Calculated properties

We ran r2SCAN on ThGeTe [I4/mmm] (remark: doubtful) and found that its density of states within about 0.2 eV of the Fermi level is 0.136 states/eV per atom.
We ran HSE06 on MnS [I-4m2] ((001) plane strained biaxially by -1%) and found that its net magnetic moment is 0.00 μB/atom.